DFT results

According to HSE, an O vacancy in amorphous Ga-Sn oxide (Ga:Sn = 1:1) (mean over 3 sites with 2 Ga + 1 Sn around the O site, Fermi level at the conduction band minimum, against ½O2) (remark: a learned potential made the glass; not checked against measurements; some of its traps are shallow in r2SCAN, and may ionise in a larger cell; at some sites another trap is over 1 eV lower) has a ΔE_f (charge 0) of 3.52 eV.